bilayer of α-In2Se3-type In2S3 (fourfold side up) on α-In2Se3-type In2S3 (fourfold side down) sliding from AbBcA BaCcB to AbBcA CbAaC stacking, anion sites in capitals, lowest plane first, at a biaxial strain of -2%; LDA (remark: not checked against measurements; a layer's own planes slip at some shifts, so it may keep its form only by symmetry; the LDA lacks long-range dispersion); interlayer binding energy: 9.71 meV/Å²
monolayer H-MoTe2 on a polar α-In2Se3-type Ga2Te3 monolayer, 2×2 on √3×√3 cells, rotated by 30°, the polar layer strained to fit, the polar layer's dipole towards H-MoTe2, which lies on its fourfold side; optB86b-vdW (remark: not checked against measurements; rough, as the gap is nearly or fully closed; sensitive to the choice of valence shells); interlayer binding energy: 18.01 meV/Å²; interlayer spacing between the facing atomic planes: 3.760 Å
ML ZrS2 atop polar ML CuGaP2Se6, √3×√3/1×1 supercell, twist angle 30°, polar layer strained to match, its polarization pointing toward ZrS2, which is on its Cu side; optB86b-vdW (remark: not checked against measurements; sensitive to the choice of valence shells); interlayer binding energy: 22.78 meV/Å²; interlayer spacing between the facing atomic planes: 3.060 Å
6-layer MoS2 slab with layer registry AbA BcB CaC AbA CaC BcB, anions in capitals, sites labeled bottom to top, uppercase for anions and lowercase for cations; rev-vdW-DF2 (remark: not checked against measurements; this method probably binds layers somewhat too strongly); interlayer binding energy (per interface): 22.67 meV/Å²